## additional Ar atom in a-TiSi, in one cell, at the most stable site, with nearby atoms Ti 2.58, Ti 2.60, Si 2.81, Si 2.83, Ti 3.15, Ti 3.25 Å away
r2SCAN meta-GGA results
remark: a most stable site has a host atom moved to another place, and a lower one may have been missed; a learned potential made the glass
vibration frequency of the softest of the three argon modes in a static host: 163 1/cm
Ar local vibrational mode (LVM) frequency (middle of three, fixed host): 211 1/cm
Ar vib. freq. (highest of 3, fixed host): 247 1/cm